Crystal & Symmetry & Functional & D(E_F) [per eV per atom] \\
\hline
Zr3NiIr2Zn3 & P-62m & r²SCAN & 0.66 \\
Ca-Rh-Sn compound Ca2RhSn2 & C2/m & r²SCAN & 0.59 \\
CaPd2Au & R-3m & r²SCAN & 0.39 \\
Eu(SO4)Cl & P21/c & r²SCAN & 0.43 \\
yttrium titanium rhodium arsenide (Y2TiRh4As3) & P-4m2 & r²SCAN & 0.58 \\
Nb-W-Mo compound Nb2W2Mo3 & C2/m & r²SCAN & 0.46 \\
Ba-Ca-Cu-Zn compound BaCaCu2Zn2 & P-3m1 & r²SCAN & 0.53 \\
Ba-Ag-Au compound BaAg3Au & I4mm & r²SCAN & 0.29 \\